Relaxed structures from a DFT study of these cases:
- Mo(CO)6 adsorbed on hydroxylated rutile SnO2(110), with 4.7 terminal OH and 4.7 bridging OH per nm²
- the reaction Mo(CO)6 → Mo(CO)5* + CO on hydroxylated rutile SnO2(110), with 4.7 terminal OH and 4.7 bridging OH per nm²

They can include metastable forms and reference structures, such as a clean host or a free molecule. Learned potentials proposed many of the starting structures, and made any amorphous part.

A slab (C6H24MoO114Sn48), relaxed in r2SCAN+rVV10 with the first 90 atoms held:
193
Lattice="11.7086 0 0 4.0184 10.9974 0 0 0 35" pbc="T T F"
H 0.828 0.143 6.003
H 3.453 1.976 6.006
H 6.062 3.806 6
H 8.692 5.643 6.003
H 11.317 7.475 6.007
H 13.927 9.304 6.001
O 2.922 1.295 6.444
O 5.537 3.125 6.444
O 8.164 4.962 6.444
O 10.786 6.794 6.445
O 13.402 8.622 6.445
O 4.319 10.459 6.444
H 6.565 1.755 6.693
H 9.187 3.588 6.692
H 11.807 5.422 6.694
H 2.718 7.256 6.695
H 5.341 9.089 6.694
H 7.963 10.921 6.693
O 7.095 1.01 7.107
O 9.716 2.843 7.107
O 12.337 4.676 7.109
O 3.249 6.51 7.108
O 5.871 8.343 7.108
O 8.492 10.176 7.108
O 9.669 0.12 8.24
O 12.29 1.953 8.241
O 3.202 3.786 8.242
O 5.824 5.618 8.24
O 8.445 7.452 8.241
O 11.066 9.284 8.242
Sn 2.659 1.777 8.392
Sn 5.279 3.61 8.392
Sn 7.901 5.443 8.391
Sn 10.522 7.275 8.392
Sn 13.143 9.109 8.392
Sn 4.056 10.942 8.392
Sn 8.5 1.793 8.464
Sn 11.122 3.626 8.466
Sn 2.034 5.459 8.466
Sn 4.655 7.292 8.465
Sn 7.277 9.125 8.466
Sn 9.898 10.958 8.466
O 4.719 1.633 8.638
O 7.339 3.466 8.635
O 9.961 5.299 8.638
O 12.582 7.132 8.638
O 3.494 8.965 8.635
O 6.116 10.798 8.637
O 7.262 0.776 9.745
O 9.883 2.609 9.745
O 12.504 4.442 9.746
O 3.417 6.274 9.746
O 6.038 8.107 9.745
O 8.659 9.94 9.746
O 11.658 0.071 10.449
O 2.571 1.904 10.45
O 5.192 3.738 10.449
O 7.813 5.57 10.449
O 10.434 7.403 10.45
O 13.056 9.236 10.45
Sn 1.314 0.911 11.747
O 5.114 1.058 11.712
Sn 3.936 2.744 11.747
O 7.735 2.891 11.712
Sn 6.556 4.577 11.747
O 10.356 4.724 11.713
Sn 9.178 6.41 11.747
O 12.977 6.557 11.713
Sn 11.799 8.243 11.747
O 3.89 8.39 11.713
Sn 14.42 10.076 11.748
O 6.511 10.223 11.714
Sn 7.173 0.904 11.802
Sn 9.794 2.737 11.802
Sn 12.415 4.57 11.802
Sn 3.328 6.403 11.802
Sn 5.949 8.236 11.802
Sn 8.57 10.069 11.802
O 9.226 0.759 11.857
O 11.847 2.592 11.857
O 2.76 4.425 11.858
O 5.381 6.258 11.858
O 8.002 8.091 11.858
O 10.623 9.924 11.857
O 2.657 1.782 13.054
O 5.278 3.615 13.054
O 7.899 5.448 13.054
O 10.52 7.28 13.054
O 13.141 9.114 13.054
O 4.054 10.947 13.054
O 7.125 0.978 13.847
O 5.898 8.303 13.849
O 8.519 10.139 13.848
O 9.747 2.807 13.851
O 12.368 4.638 13.851
O 3.28 6.471 13.851
O 11.039 9.33 15.045
Sn 5.848 0.013 15.14
Sn 11.695 0.018 15.098
O 9.64 0.164 15.052
Sn 2.609 1.85 15.1
O 12.264 1.997 15.06
Sn 5.23 3.683 15.103
O 3.179 3.827 15.06
Sn 7.851 5.517 15.097
O 5.797 5.66 15.059
Sn 10.473 7.35 15.099
O 8.418 7.499 15.055
Sn 13.093 9.182 15.1
O 4.669 1.697 15.201
Sn 8.467 1.845 15.152
O 7.287 3.529 15.196
Sn 11.088 3.68 15.16
O 9.91 5.365 15.188
Sn 13.709 5.51 15.158
O 12.531 7.196 15.193
Sn 4.619 7.343 15.158
O 3.442 9.029 15.193
Sn 7.24 9.177 15.15
O 6.064 10.862 15.189
O 8.603 10.042 16.45
O 7.198 0.857 16.456
O 9.816 2.69 16.459
O 12.457 4.511 16.457
O 3.367 6.346 16.458
O 5.986 8.189 16.454
O 11.611 0.139 17.156
O 2.543 1.951 17.167
O 5.155 3.787 17.176
O 7.774 5.623 17.154
O 10.385 7.485 17.157
O 12.999 9.312 17.159
O 10.31 4.788 18.242
O 7.658 2.926 18.336
O 12.931 6.614 18.263
O 3.844 8.446 18.264
O 6.468 10.289 18.284
Sn 1.274 0.957 18.441
O 5.093 1.125 18.411
Sn 3.898 2.794 18.444
Sn 6.531 4.632 18.44
Sn 9.151 6.455 18.434
Sn 11.773 8.279 18.443
Sn 14.393 10.114 18.433
Sn 7.147 0.945 18.506
Sn 9.744 2.815 18.512
Sn 12.364 4.64 18.516
Sn 3.279 6.47 18.518
Sn 5.899 8.303 18.51
Sn 8.519 10.126 18.489
O 7.977 8.125 18.635
O 9.212 0.8 18.658
O 11.821 2.629 18.653
O 2.734 4.46 18.657
O 5.359 6.298 18.652
O 10.596 9.958 18.666
O 2.673 1.758 19.808
O 5.264 3.645 19.821
O 7.928 5.418 19.791
O 10.55 7.239 19.796
O 13.168 9.085 19.794
O 4.085 10.891 19.789
H 8.467 4.676 20.213
H 11.076 6.497 20.223
H 13.694 8.354 20.238
H 4.617 10.156 20.216
H 3.175 1.037 20.259
H 5.731 3.004 20.384
O 9.506 3.376 20.434
O 12.11 5.13 20.456
O 3.036 6.972 20.456
O 5.673 8.796 20.46
O 8.266 10.486 20.478
O 7.144 1.311 20.59
H 11.61 4.441 20.917
H 2.521 6.304 20.931
H 5.17 8.117 20.931
H 7.674 9.819 20.863
H 9.076 2.677 20.952
H 9.708 10.521 21.153
C 7.304 0.542 21.635
O 10.52 10.524 21.762
O 11.58 1.779 22.143
C 10.514 1.474 22.442
O 13.545 8.894 22.858
C 13.267 9.988 23.048
O 7.705 3.975 23.229
Mo 8.726 0.955 23.296
C 8.093 2.897 23.289
C 7.132 0.458 24.496
C 9.752 1.136 25.038
O 6.283 0.192 25.21
O 10.299 1.214 26.042

A slab (C5H24MoO113Sn48), relaxed in r2SCAN+rVV10 with the first 90 atoms held:
191
Lattice="11.7086 0 0 4.0184 10.9974 0 0 0 35" pbc="T T F"
H 0.828 0.143 6.003
H 3.453 1.976 6.006
H 6.062 3.806 6
H 8.692 5.643 6.003
H 11.317 7.475 6.007
H 13.927 9.304 6.001
O 2.922 1.295 6.444
O 5.537 3.125 6.444
O 8.164 4.962 6.444
O 10.786 6.794 6.445
O 13.402 8.622 6.445
O 4.319 10.459 6.444
H 6.565 1.755 6.693
H 9.187 3.588 6.692
H 11.807 5.422 6.694
H 2.718 7.256 6.695
H 5.341 9.089 6.694
H 7.963 10.921 6.693
O 7.095 1.01 7.107
O 9.716 2.843 7.107
O 12.337 4.676 7.109
O 3.249 6.51 7.108
O 5.871 8.343 7.108
O 8.492 10.176 7.108
O 9.669 0.12 8.24
O 12.29 1.953 8.241
O 3.202 3.786 8.242
O 5.824 5.619 8.24
O 8.445 7.452 8.241
O 11.066 9.284 8.242
Sn 2.659 1.777 8.392
Sn 5.279 3.61 8.392
Sn 7.901 5.443 8.391
Sn 10.522 7.275 8.392
Sn 13.143 9.109 8.392
Sn 4.056 10.942 8.392
Sn 8.5 1.793 8.464
Sn 11.122 3.626 8.466
Sn 2.034 5.459 8.466
Sn 4.655 7.292 8.465
Sn 7.277 9.125 8.466
Sn 9.898 10.958 8.466
O 4.719 1.633 8.638
O 7.339 3.466 8.635
O 9.961 5.299 8.638
O 12.582 7.132 8.639
O 3.494 8.965 8.635
O 6.116 10.798 8.637
O 7.262 0.776 9.745
O 9.883 2.609 9.745
O 12.504 4.442 9.746
O 3.417 6.274 9.745
O 6.038 8.107 9.745
O 8.659 9.94 9.746
O 11.658 0.071 10.449
O 2.571 1.904 10.45
O 5.192 3.738 10.449
O 7.813 5.571 10.449
O 10.434 7.403 10.45
O 13.055 9.236 10.45
Sn 1.314 0.911 11.747
O 5.114 1.058 11.712
Sn 3.936 2.744 11.747
O 7.735 2.891 11.712
Sn 6.556 4.577 11.747
O 10.356 4.724 11.713
Sn 9.178 6.41 11.747
O 12.977 6.557 11.713
Sn 11.799 8.243 11.747
O 3.89 8.39 11.713
Sn 14.42 10.076 11.748
O 6.511 10.223 11.714
Sn 7.173 0.905 11.802
Sn 9.794 2.737 11.802
Sn 12.415 4.57 11.802
Sn 3.328 6.403 11.802
Sn 5.949 8.236 11.802
Sn 8.57 10.069 11.802
O 9.226 0.759 11.857
O 11.847 2.592 11.857
O 2.76 4.425 11.857
O 5.381 6.258 11.858
O 8.002 8.091 11.858
O 10.623 9.924 11.857
O 2.657 1.782 13.054
O 5.278 3.615 13.054
O 7.899 5.448 13.054
O 10.52 7.281 13.055
O 13.141 9.114 13.055
O 4.054 10.947 13.054
O 7.123 0.974 13.849
O 9.746 2.808 13.849
O 12.363 4.64 13.849
O 3.276 6.475 13.846
O 5.898 8.31 13.847
O 8.523 10.142 13.85
O 12.264 1.998 15.048
O 3.174 3.829 15.047
O 5.797 5.666 15.045
O 8.417 7.497 15.041
O 11.037 9.329 15.049
Sn 11.696 0.02 15.101
O 9.644 0.164 15.052
Sn 2.608 1.852 15.102
Sn 5.228 3.686 15.099
Sn 7.85 5.519 15.101
Sn 4.622 7.346 15.149
Sn 10.47 7.351 15.1
Sn 7.244 9.178 15.148
Sn 13.091 9.184 15.097
Sn 5.844 0.014 15.163
O 4.665 1.698 15.189
Sn 8.466 1.846 15.155
O 7.288 3.533 15.191
Sn 11.087 3.679 15.16
O 9.908 5.364 15.19
Sn 13.705 5.51 15.151
O 12.528 7.197 15.191
O 3.444 9.031 15.191
O 6.064 10.862 15.195
O 3.363 6.353 16.443
O 7.212 0.85 16.453
O 9.834 2.68 16.454
O 12.454 4.52 16.458
O 5.989 8.191 16.451
O 8.593 10.015 16.463
O 11.622 0.14 17.164
O 2.522 1.965 17.162
O 5.14 3.812 17.151
O 7.761 5.655 17.158
O 10.376 7.478 17.156
O 13.008 9.302 17.152
O 5.061 1.121 18.244
O 7.687 2.954 18.252
O 10.306 4.783 18.259
O 12.937 6.623 18.281
O 3.844 8.455 18.262
Sn 3.906 2.793 18.435
Sn 6.528 4.62 18.433
Sn 9.148 6.455 18.443
Sn 11.765 8.291 18.433
Sn 14.383 10.127 18.425
O 6.453 10.27 18.355
Sn 1.282 0.964 18.451
Sn 7.121 0.98 18.511
Sn 9.743 2.809 18.513
Sn 12.364 4.643 18.521
Sn 3.279 6.468 18.49
Sn 5.906 8.29 18.502
Sn 8.528 10.144 18.522
O 5.354 6.289 18.631
O 10.603 9.965 18.643
O 9.2 0.801 18.651
O 11.821 2.632 18.664
O 2.736 4.469 18.661
O 7.971 8.134 18.707
O 2.684 1.758 19.8
O 5.306 3.579 19.785
O 7.928 5.41 19.794
O 10.558 7.241 19.78
O 13.164 9.092 19.79
O 4.059 10.924 19.808
H 3.214 1.036 20.244
H 5.837 2.844 20.219
H 8.455 4.664 20.218
H 11.081 6.505 20.221
H 13.683 8.364 20.228
H 4.553 10.192 20.252
O 3.108 7.005 20.446
O 6.862 1.47 20.45
O 9.477 3.302 20.455
O 12.101 5.131 20.46
O 5.44 8.567 20.492
O 8.358 10.695 20.457
H 4.654 7.989 20.611
H 6.311 0.802 20.886
H 8.958 2.625 20.913
H 11.583 4.453 20.916
H 2.72 6.314 20.999
H 8.02 9.993 21.033
O 6.031 5.127 22.421
O 9.362 7.866 22.382
C 8.233 8.072 22.366
C 6.083 6.269 22.472
Mo 6.228 8.308 22.649
C 6.362 10.337 22.873
O 2.41 0.471 23.047
C 4.267 8.371 23.257
O 3.207 8.374 23.686
C 6.681 8.115 24.55
O 6.942 8.003 25.665
